First-principles data

* Si3N4/Al0.25Ga0.75N (polar faces), N atom (bonded to 3 Ga at 1.84 to 1.85 Å; 0.0 Å from the defect's centre; 1.0 Å into the Al0.25Ga0.75N from the interface at the N face (000-1) of Al0.25Ga0.75N) at an N dangling bond (backed by three Ga) (charge -1; 1.0 Å into the Al0.25Ga0.75N from the interface at the N face (000-1) of Al0.25Ga0.75N) in a stack: PBEsol ΔSCF on HSE06 geometries (remark: atoms' shifts narrowly missed their lab check; one small model of the interface) core-level N 1s binding-energy shift (relative to the same atom without the defect) -2.22 eV, initial-state part of the N 1s shift (relative to the same atom without the defect) -1.83 eV, final-state (screening) part of the N 1s shift (relative to the same atom without the defect) -0.39 eV
* amorphous indium gallium zinc oxide with an atomic ratio of In:Ga:Zn = 1:1:2, Zn atom (neighbours O at 1.98, 2.00, 2.02 and 2.02 Å; nearest metal Zn at 2.91 Å), sample 8, generated by quenching, no defect introduced: r2SCAN meta-GGA (remark: not checked against measurements; a learned potential made the glass) initial-state Zn 1s binding-energy shift (relative to its element's mean in the defect-free film) 0.43 eV
* amorphous indium gallium zinc oxide with an atomic ratio of In:Ga:Zn = 2:1:3, H atom (neighbours Zn at 1.65 Å (which has 4 O), Zn at 1.68 Å (3 O); nearest O at 2.50 and 2.60 Å) at an O vacancy holding one H (charge -1; as H on metal; the missing O was bonded to 1 In and 3 Zn; nearest metals In at 1.6 Å, Zn at 2.0 Å, Zn at 2.0 Å, Zn at 2.2 Å and Zn at 3.1 Å): HSE06 on r2SCAN geometries (remark: such values missed their lab check, which had only other elements; a learned potential made the glass; it may ionize in a larger cell; metals trap two of the electrons, and in HSE06 such forms are almost never as stable as charge +1; the sign means little, as η is near 1) quadrupole coupling C_Q of ²H 0.047 MHz, field-gradient asymmetry η 0.95
* anatase O2Ti, N replacing O (NO), total spin moment of 1 μB in the +2 charge state and 0 μB in the +1 charge state, with a metastable structure in the +1 charge state: DD-r2SCAN (remark: one charge is never the lowest (negative U); it has rearranged away from the named sites; a lower electronic state was found; one vibration describes it poorly; such values missed their lab check) Huang Rhys factor (charge +2, from the geometry of charge +1) 56, effective phonon energy (charge +2, along the +2/+1 configuration coordinate) 22 meV, Huang Rhys factor (charge +1, from the geometry of charge +2) 32, effective phonon energy (charge +1, along the +2/+1 configuration coordinate) 36 meV